Computed values

Formula & System & Functional & Remark & Result \\
\hline
bilayer of GaSe-type GaInS2 (S-In-Ga-S from the bottom) on HfSe2 in AbC BaaB stacking & sites lettered from the bottom, anions in capitals, strained to a common lattice & optB86b-vdW & not checked against measurements; sensitive to the choice of valence shells & energy relative to AbC AccA stacking 12.75 meV per unit cell; interlayer distance between facing atomic planes 3.087 Å \\
amorphous Ga-Zn-O with Ga:Zn = 1:5 & O atom (bonded to 2 Ga and 2 Zn; to 1 Ga and 3 Zn without the defect; 2.31 Å from the defect) at an O vacancy (charge 0; the missing O was bonded to 2 Ga and 1 Zn; nearest metals Ga at 1.3 Å, Ga at 1.5 Å, Zn at 2.6 Å, Zn at 3.1 Å and Zn at 3.1 Å) & HSE06 on r2SCAN geometries & such values missed their lab check; a learned potential made the glass & ¹⁷O quadrupolar coupling constant C_Q -3.89 MHz \\
α-cristobalite SiO2(101) with 4.9 single silanols per nm² & reaction O-Ta(NtBu)(NEtMe)2* + H2O → O-Ta(NtBu)(NEtMe)(OH)* + HNEtMe (co-reactant's ligand exchange; following O-H* + Ta(NtBu)(NEtMe)3 → O-Ta(NtBu)(NEtMe)2* + HNEtMe; the grafted Ta is bonded to one O of the surface), 1.63 nm² cell & transition-state theory on rev-vdW-DF2//r2SCAN+rVV10 & r2SCAN+rVV10 missed its lab check on barriers; a higher saddle may lie on the way; a lower path may exist; the products lie above the transition state; the reference surface relaxed to a lower form & log10 of the reaction rate per free site (s⁻¹) from the gas phase at 1 Torr and 100 °C 3.0; log10 of the reaction rate per free site (s⁻¹) from the gas phase at 1 Torr and 200 °C 2.5; log10 of the reaction rate per free site (s⁻¹) from the gas phase at 1 Torr and 300 °C 2.2; log10 of the reaction rate per free site (s⁻¹) from the gas phase at 1 Torr and 400 °C 1.9; log10 of the rate constant (s⁻¹) for reaction from the adsorbed state at 100 °C 5.7; log10 of the rate constant (s⁻¹) for reaction from the adsorbed state at 200 °C 6.9 \\
diffusion of the pair of substitutional P and a vacancy on Al sites along the Σ5 (310)[001] symmetric tilt grain boundary in CsCl-type IrAl & - & RPBE & not checked against measurements; a path might leave an antisite behind & barrier height for diffusive migration along [1$\bar{3}$0] 3.87 eV; minimum migration barrier over directions, relative to the bulk value -0.91 eV; migration barrier in the easiest direction minus the bulk's, plus the segregation energy -2.41 eV \\
θ-CuAl$_{2}$ with Zr substituted on Al sites at the (101)[010] symmetric tilt grain boundary & one solute atom per 0.92 nm² & DFT (r2SCAN) & not checked against measurements; a lower structure of the clean boundary exists & ΔE$_{seg}$ for the lowest-energy segregation site, bulk CuAl$_{2}$ substitutional reference (negative = attractive) -0.22 eV \\
restructured a-Ta$_{2}$O$_{5}$ with OH groups after adsorption of 3.1 HCl molecules per nm² & 1.27 nm² cell & r2SCAN+rVV10 & one patch of a glass that a learned potential made; the starting surface has a lower form & mean Bader charge before modification of surface Ta bonded to 1 Cl of the added atoms 3.00 e; post-modification mean Bader charge of surface Ta bound to 1 added Cl 2.99 e; average initial length of the Ta–O back bonds left unbroken by the modification, for surface Ta atoms that bond to 1 added Cl 1.967 Å; mean bond distance from surface Ta carrying 1 added Cl to its back-bonded O neighbors, intact bonds, after modification 1.979 Å \\
gas-phase oxidative addition of SiH$_{2}$Cl$_{2}$ to RhH(PF$_{3}$)$_{3}$ to form RhH$_{2}$(SiHCl$_{2}$)(PF$_{3}$)$_{3}$ & - & PW6B95-D3(BJ)//ωB97X-D3(BJ) & the same calculation in ωB97M-V missed its lab check on transition metals' reaction enthalpies & Δ$_{r}$H(298 K) -88.5 kJ mol⁻¹ \\
hydroxylated wurtzite ZnO(0001) (5.6 bridging OH/nm²) & surface Zn atom (bonded to 4 O; 1.3 Å below the adsorbate-free surface's top heavy atom) beside the adsorbed product of the step OH* + HCOOH → O2CH* + H2O, coverage 0.92 per nm² & r2SCAN on r2SCAN+rVV10 geometries & the slab has an unscreened polarization field; the product may have lower forms & net Bader charge of the zinc atom in the ground state 1.29 e; Bader charge of Zn with the core hole (hole charge included) 1.85 e \\